Crystal	Symmetry	Case	Theory	Remark	Result	measured
ZnInGaO4 (zinc indium gallium oxide)	R3m	As-on-Ga substitution, ordered model, charge +2, no free-carrier scattering, averaged over directions	HSE06 (partly with r²SCAN force constants) + T-matrix and Boltzmann transport	the same calculation in r2SCAN missed its lab check on dopants that give free carriers; the defect's scattering is probably a little low; the real, disordered material conducts heat much less well	defect density required to reduce the lattice thermal conductivity by 10% at room temperature 9.3e+19 cm⁻³	-
(734) Mo surface	Im-3m	unreconstructed, vicinal to (211)	r²SCAN+rVV10 on rescaled PBEsol geometries	not checked against measurements	work function Φ 4.23 eV	Mo (bcc, Im-3m): work function = 4.3 eV (polycrystal)
single N-for-O substitution in an amorphous oxide with cation composition In:Ga:Zn = 2:3:1	-	at an O site originally bonded to Ga at 1.86 Å, In at 2.05 Å, Ga at 2.23 Å	HISS	a learned potential made the glass; not checked against measurements, and a related check on crystals missed; a single hole may be bound too weakly; one site in one model; may include the glass's own relaxation	effective U of the defect -0.34 eV	-
surface step SiCl2(ads) → SiCl(ads) + Cl(ads) on CsCl-structured RuSi(110) with mixed Ru/Si termination	-	-	rev-vdW-DF2	not checked against measurements	Δ_rE for separately adsorbed species 0.42 eV	-
Ir(111), with a quarter layer of O in fcc hollows (2×2)	-	N atom (bonded to 3 C, and to Ir of the surface) of intact adsorbed NMe3, coverage 0.98 per nm²	r²SCAN+rVV10	-	bond distance R(N–C) 1.49 angstrom; adsorbate–surface N–Ir bond length 2.29 angstrom; Δz above the uppermost heavy atom of the adsorbate-free surface 1.2 angstrom	-
reaction in which H2SO5 oxidizes the Si-Si bond of the silicon model cluster Si(SiH3)2(OH)-SiH3 in water	-	3 further explicit waters, etchant at 1 mol/L, its parts already together, multistep oxidation	PBE0-D3(BJ)/SMD//B3LYP-D4	this method missed its lab check	largest free energy barrier at 25 °C measured from the reactants or any preceding minimum 85.3 kJ mol⁻¹; log10 of the Eyring rate constant per bond (s⁻¹) at 25 °C and 1 M preassociated etchant -2.2	-
otherwise H-passivated Si(110) surface	-	reaction SiH4(g) → SiH3* + H* (dissociative adsorption) at two bonded surface atoms (bare Ge and bare Ge), 1.25 nm² cell	r²SCAN+rVV10	-	TS distance between the Si and Ge atoms that become bonded 2.82 angstrom; TS distance between the H and Ge atoms that become bonded 1.65 angstrom; R(Si-H) in the transition-state geometry, bond broken 1.80 angstrom; lower limit of the transition-state imaginary frequency 305 cm-1	-
CH3C* adlayer on Si-terminated ZrSi2(021) (cell axes c < a < b)	-	0.92 nm² cell	rev-vdW-DF2	not checked against measurements; the surface itself rearranges	average formation energy per adsorbate with respect to CH4 and H2 gases, 8.7 adsorbates/nm² 2.28 eV; average formation energy per adsorbate with respect to CH4 and H2 gases, 9.8 adsorbates/nm² 2.44 eV	-